First-principles data

FeB-type lanthanum monosilicide
functional: DFT (PBEsol)
electrical resistivity at 300 K: 59.8 uOhm cm
expt.: resistivity 340 μΩ cm (293 K)